Mn2V (space group No. 139) / HISS / K_0 259 GPa
AgRhMo6 (space group No. 200) / PET-OMat-S (machine-learned potential) / K_0 223 GPa
InGe2Te3 (space group P-3m1) / PBEsol / K_0 54 GPa
ordered In0.5Ga0.5P0.25Sb0.25As0.5 (space group No. 6) / PBEsol / K_0 59 GPa